Simulation summary

According to HSE06, a neutral Rb monovacancy in RbAlS2 [C2] (32-atom cell, from the pure elements) (remark: doubtful: it includes the strain energy of another functional's geometry) has a formation energy of 4.26 eV.